First-principles data

compound  case  functional  remark  Arrhenius parameter E$_a$ for the rate constant from the adsorbed state at 250 °C [eV]  log10 of the attempt frequency for reaction from the adsorbed state in s⁻¹ at 250 °C  log10(k/s⁻¹) from the adsorbed state at 250 °C  log k$_b$ (base 10, backward reaction, s⁻¹) at 250 °C  log10 of the forward turnover frequency in s⁻¹ at 250 °C, neglecting the reverse reaction
OH-terminated amorphous SiO$_2$ (4.1 OH nm⁻²)  reaction [C6H14Si]H* + RuO4 → [C6H14Si]ORuO2(OH)* at a full inhibitor layer of butyl(dimethylamino)dimethylsilane (bound by SiMe2(nBu)(NMe2) + H* → SiC6H15* + C2H7N; 2.1 per nm²), cell footprint 1.45 nm², gas pressure set to 10 Pa  transition-state theory on r²SCAN+rVV10  not checked against measurements; one patch of a glass that a learned potential made; the slab has a lower form; with estimated vibrations  0.97  12.7  3.4  -1.8  -3.1